Computed values

We ran DFT (r2SCAN) on Pb(BF4)F (P4/nmm) and found that its formation energy from the elements is -2.8 eV/atom.

When AlSi₃As (#9) is calculated with HSEsol, the formation energy from the elements is 0.0 eV/atom.

We ran r2SCAN+U on Tc₂W₂Pb₃O₁₃ (#8) and found that its formation energy from the elements is -1.8 eV/atom.

When barium monoferrite (#4) is calculated with r2SCAN+U, the formation energy from the elements is -2.2 eV/atom.